Computed values

Cs2SiS3 in C2/m | r2SCAN+rVV10 | hydrostatic pressure coefficient of the energy gap: 35.8 meV/GPa | computed volumetric deformation potential of the energy gap: -0.68 eV | computed volume deformation potential of the minimum direct band gap: -1.04 eV | bulk modulus (K): 18.9 GPa
ZnCd2Te2Se in Cmc2_1 | r2SCAN+rVV10 | hydrostatic pressure coefficient of the energy gap: 69.5 meV/GPa | computed volumetric deformation potential of the energy gap: -3.43 eV | computed volume deformation potential of the minimum direct band gap: -3.43 eV | bulk modulus (K): 49.3 GPa
VBaF6 in C2/m | r2SCAN+U | hydrostatic pressure coefficient of the energy gap: -8.5 meV/GPa | computed volumetric deformation potential of the energy gap: 0.50 eV | computed volume deformation potential of the minimum direct band gap: 0.25 eV | d ln M/d ln V: 0.05 | bulk modulus (K): 59.1 GPa
MgCrTiP3O12 in R3c | r2SCAN+U | hydrostatic pressure coefficient of the energy gap: -3.5 meV/GPa | computed volumetric deformation potential of the energy gap: 0.50 eV | computed volume deformation potential of the minimum direct band gap: 0.20 eV | d ln M/d ln V: 0.07 | bulk modulus (K): 140 GPa